According to vdW-DF2, Ni5O8 (C2/m) (remark: not the ground state) has an electronic DOS in a window of about ±0.4 eV centered on the Fermi energy of 0.291 states/eV per atom, a spin polarization near E<sub>F</sub> of -29.21 % and a maximum spin magnetic moment on a single atom of 1.401 μ_B.
According to PBEsol, a neutral vacancy on the Nb sublattice (V<sub>Nb</sub>) (site 4 of 5) in MoNb<sub>10</sub> (C2/m, no. 12) (supercell of 33 atoms) has an electronic DOS in a window of about ±0.4 eV centered on the Fermi energy of 1.252 states/eV per atom.
At the PBEsol level, TaMoVO<sub>6</sub> (P-42<sub>1</sub>m, no. 113) shows an electronic DOS in a window of about ±0.4 eV centered on the Fermi energy of 0.328 states/eV per atom.
At the LDA level, In3Al3N2As4 (P3m1) shows an electronic DOS in a window of about ±0.4 eV centered on the Fermi energy of 0.072 states/eV per atom.
According to r2SCAN+rVV10, a neutral Mo-on-Ti antisite in TiMo7 (R-3m) (32-atom cell) has an electronic DOS in a window of about ±0.4 eV centered on the Fermi energy of 0.495 states/eV per atom.
According to PBEsol, Ga substituting for Co (Ga<sub>Co</sub>) (site 1 of 2) in Co<sub>3</sub>Ru<sub>3</sub>Ta<sub>2</sub> (Pmm2, no. 25) (1 of 12 replaced) has an electronic DOS in a window of about ±0.4 eV centered on the Fermi energy of 1.054 states/eV per atom.
At the r2SCAN+SOC level, a neutral Ag-on-Sc antisite defect (Ag<sub>Sc</sub>) in Ag<sub>2</sub>ScSb (P4/mmm, no. 123) (supercell of 32 atoms) shows an electronic DOS in a window of about ±0.4 eV centered on the Fermi energy of 0.342 states/eV per atom.
According to GFN1-xTB (tight binding), In substituting for W (In<sub>W</sub>) in NbW<sub>2</sub>TiSe<sub>8</sub> (P-6m2, no. 187) (12.5% In doping) (remark: doubtful: it relaxed to a cell whose proportions differ from the given one's by over 8%) has an electronic DOS in a window of about ±0.4 eV centered on the Fermi energy of 0.709 states/eV per atom.
At the LAK level, Bi substituting for Sn (Bi<sub>Sn</sub>) (site 3 of 3) in Sn<sub>5</sub>Se<sub>7</sub> (C2/m, no. 12) (20% Bi doping) shows an electronic DOS in a window of about ±0.4 eV centered on the Fermi energy of 0.278 states/eV per atom.
According to r2SCAN, Ni<sub>4</sub>PtCo<sub>2</sub>Fe (Pmmm, no. 47) has an electronic DOS in a window of about ±0.4 eV centered on the Fermi energy of 0.733 states/eV per atom, a spin polarization near E<sub>F</sub> of -63.05 % and a maximum spin magnetic moment on a single atom of 3.051 μ_B.
According to r2SCAN+SOC, TaSr<sub>6</sub>O<sub>8</sub> (Fm-3m, no. 225) has an electronic DOS in a window of about ±0.4 eV centered on the Fermi energy of 0.281 states/eV per atom.
At the PBEsol level, Ir<sub>2</sub>Mo (I4<sub>1</sub>/amd, no. 141) shows an electronic DOS in a window of about ±0.4 eV centered on the Fermi energy of 0.734 states/eV per atom.
At the rMS-RPBEl level, Sc<sub>3</sub>CAs (Cmcm, no. 63) shows an electronic DOS in a window of about ±0.4 eV centered on the Fermi energy of 0.682 states/eV per atom.
According to r2SCAN, a neutral H interstitial in HfTiSi4 (Pmma) (48-atom cell) has an electronic DOS in a window of about ±0.4 eV centered on the Fermi energy of 0.278 states/eV per atom.
At the PBEsol level, BaAg2VSe4 (I222) shows an electronic DOS in a window of about ±0.4 eV centered on the Fermi energy of 0.342 states/eV per atom, a spin polarization near E<sub>F</sub> of 86.91 % and a maximum spin magnetic moment on a single atom of 1.086 μ_B.
According to rev-vdW-DF2, Hf<sub>3</sub>Si<sub>2</sub> (P4/mbm, no. 127) has an electronic DOS in a window of about ±0.4 eV centered on the Fermi energy of 0.670 states/eV per atom.
According to HSE06, a neutral vacancy on the Ga sublattice (V<sub>Ga</sub>) (13-fold site) in Ga<sub>4</sub>Pd<sub>2</sub>RhBa (R-3m, no. 166) (supercell of 32 atoms) has an electronic DOS in a window of about ±0.4 eV centered on the Fermi energy of 0.356 states/eV per atom.
At the HSE12s level, a neutral Te vacancy (site 2 of 3) in Ti5Te8 (C2/m) (26-atom cell) shows an electronic DOS in a window of about ±0.4 eV centered on the Fermi energy of 0.428 states/eV per atom.
At the PBEsol level, Ir<sub>2</sub>Ru (Immm, no. 71) shows an electronic DOS in a window of about ±0.4 eV centered on the Fermi energy of 0.889 states/eV per atom.
According to WC, HfIrGa5 (P4/mmm) has an electronic DOS in a window of about ±0.4 eV centered on the Fermi energy of 0.364 states/eV per atom.
According to WC, CuBaS<sub>2</sub> (P4/mmm, no. 123) has an electronic DOS in a window of about ±0.4 eV centered on the Fermi energy of 0.350 states/eV per atom.
According to HSE06, Sn substituting for Zn (Sn<sub>Zn</sub>) in AlZn<sub>2</sub>Ca<sub>5</sub> (Fmmm, no. 69) (1 of 8 replaced) has an electronic DOS in a window of about ±0.4 eV centered on the Fermi energy of 0.606 states/eV per atom.
According to PBEsol, a neutral vacancy on the As sublattice (V<sub>As</sub>) (site 2 of 3) in Cu<sub>3</sub>AgSr<sub>2</sub>As<sub>4</sub> (P-4m2, no. 115) (supercell of 30 atoms) has an electronic DOS in a window of about ±0.4 eV centered on the Fermi energy of 0.327 states/eV per atom.
At the BLYP level, a neutral vacancy on the Zr sublattice (V<sub>Zr</sub>) in ordered Zr<sub>0.5</sub>Ti<sub>0.5</sub>CuSi<sub>2</sub> (P4mm, no. 99) (supercell of 32 atoms) shows an electronic DOS in a window of about ±0.4 eV centered on the Fermi energy of 0.423 states/eV per atom.
According to r2SCAN+SOC, Ga substituting for Zn (Ga<sub>Zn</sub>) in InZnZr<sub>4</sub>C<sub>2</sub> (P-6m2, no. 187) (1 of 4 replaced) has an electronic DOS in a window of about ±0.4 eV centered on the Fermi energy of 0.488 states/eV per atom.
At the v2-sregTM level, a neutral vacancy on the Fe sublattice (V<sub>Fe</sub>) in PdFe<sub>4</sub>Hf (F-43m, no. 216) (supercell of 24 atoms) shows an electronic DOS in a window of about ±0.4 eV centered on the Fermi energy of 0.868 states/eV per atom, a spin polarization near E<sub>F</sub> of -40.30 %, a total spin magnetic moment of the cell of 34.58 μ_B and a maximum spin magnetic moment on a single atom of 2.501 μ_B.
According to HSE06, a neutral vacancy on the Se sublattice (V<sub>Se</sub>) (next to 2 Ta and 1 W) in WTaSe<sub>4</sub> (Pmma, no. 51) (supercell of 24 atoms) (remark: doubtful: the average over energy may be far from the value at the Fermi level itself, and can even change the other way) has an electronic DOS in a window of about ±0.4 eV centered on the Fermi energy of 0.157 states/eV per atom.
According to HSE06, Zn<sub>3</sub>Au<sub>4</sub>Ti (P4/mmm, no. 123) has an electronic DOS in a window of about ±0.4 eV centered on the Fermi energy of 0.391 states/eV per atom.
According to LDA, Al substituting for Pt (Al<sub>Pt</sub>) in PtY<sub>2</sub>Si<sub>3</sub> (P6/mmm, no. 191) (1 of 4 replaced) has an electronic DOS in a window of about ±0.4 eV centered on the Fermi energy of 0.311 states/eV per atom.
According to MS-B86bl, PdAl2 (Pnma) has an electronic DOS in a window of about ±0.4 eV centered on the Fermi energy of 0.236 states/eV per atom.
According to M11-L, a neutral Ru-on-Ir antisite defect (Ru<sub>Ir</sub>) in IrRuMgGe (F-43m, no. 216) (supercell of 32 atoms) has an electronic DOS in a window of about ±0.4 eV centered on the Fermi energy of 0.392 states/eV per atom.
At the WC level, Lu substituting for Sn (Lu<sub>Sn</sub>) in SnTi<sub>3</sub> (Pm-3m, no. 221) (1 of 8 replaced) shows an electronic DOS in a window of about ±0.4 eV centered on the Fermi energy of 1.456 states/eV per atom.